{"compound": "orthorhombic AsNbO4", "space_group": "Pna21", "system": "+1.6% [001] uniaxial strain", "method": "HSE06@PBE", "calculated smallest direct gap [eV]": 4.532}
{"compound": "GeSb2Se4", "system": "sheet", "method": "LDA", "remark": "doubtful: the gap is so narrow that the bands may be crossed or inverted", "calculated smallest direct gap [eV]": 0.401}